{"formula": "GeSi4C4Sn", "sg": "Cm", "xc": "LDA", "density of states within about 0.4 eV of the Fermi energy [states/eV per atom]": 0.109}
{"formula": "ScHfCuGa", "sg": "#216", "xc": "r2SCAN", "remark": "doubtful", "density of states within about 0.4 eV of the Fermi energy [states/eV per atom]": 0.569}
{"formula": "Y3PdNiCuAl3", "sg": "P3", "case": "neutral Pd-on-Al antisite, 27-atom cell", "xc": "r2SCAN", "density of states within about 0.4 eV of the Fermi energy [states/eV per atom]": 0.643}
{"formula": "CrSnO2", "sg": "P63/mmc", "case": "neutral Sn-on-Cr antisite, 32-atom cell", "xc": "HSE06", "density of states within about 0.4 eV of the Fermi energy [states/eV per atom]": 0.100, "spin polarization near the Fermi level [%]": 2.37, "net magnetic moment of the simulation cell (spin only) [μ_B]": 20.88, "maximum site-projected spin moment [μ_B]": 2.657}
{"formula": "Ni10Sn3", "sg": "#176", "case": "In-for-Sn substitution (In_{Sn}), 1-in-6 replacement", "xc": "r2SCAN", "density of states within about 0.4 eV of the Fermi energy [states/eV per atom]": 1.145}
{"formula": "Y3O", "sg": "#167", "case": "P-for-O substitution (P_{O}), 1-in-8 replacement", "xc": "PBEsol", "density of states within about 0.4 eV of the Fermi energy [states/eV per atom]": 1.091}
{"formula": "CaZn11", "sg": "#141", "case": "neutral Zn vacancy (V_{Zn}) (site 1 of 3), cell size N_atoms = 24", "xc": "r2SCAN", "density of states within about 0.4 eV of the Fermi energy [states/eV per atom]": 0.216}
{"formula": "IrCu2Al3", "sg": "#123", "case": "neutral Ir antisite on the Cu site (Ir_{Cu}), cell size N_atoms = 24", "xc": "r2SCAN", "density of states within about 0.4 eV of the Fermi energy [states/eV per atom]": 0.271}